formula & case & functional & average O-W distance in the surface bonds [angstrom] & average C-W distance in the surface bonds [angstrom] & mean net Bader charge of the largest adsorbed fragment per molecule [e] & Δμ$_{z}$ of the cell relative to the uninhibited surface, with z along the outward normal and positive meaning positive end outward [e Å] \\
\hline
bare (110) face of tungsten & inhibitor layer of phenol (bound by phenol → C6H5O* + ½ H2), 0.7 molecules per nm² in a 1.48 nm² surface cell & r2SCAN+rVV10 & 2.00 & 2.43 & -1.51 & 0.40 \\